Calculations on interstitial O near the interface of amorphous Al2O3 on amorphous InGa3Zn2O8 (4.4 Å into the amorphous InGa3Zn2O8 from interface 1, bonded to 1 In + 2 O at charge +2, bonded to 1 Ga + 1 In + 1 Zn at charge -2) with HSE (remark: one site in one model; its depth differs with its charge; this method missed its lab check) yield a +2/+1 trap level above the valence band edge of amorphous InGa3Zn2O8 of 1.10 eV, a CTL (+2/+1) depth below the a-InGa3Zn2O8 CBM of 1.77 eV, a +2/+1 trap level above the valence band edge of amorphous Al2O3 of 0.86 eV, a CTL (+2/+1) depth below the a-Al2O3 CBM of 4.58 eV, a +1/0 trap level above the valence band edge of amorphous InGa3Zn2O8 of 1.22 eV and a CTL (+1/0) depth below the a-InGa3Zn2O8 CBM of 1.64 eV.